DFT results

AgAsBa4Se2 [P4/mmm, No. 123] was studied in r²SCAN+rVV10, where its magnetic moment equals 0.00 μB per atom.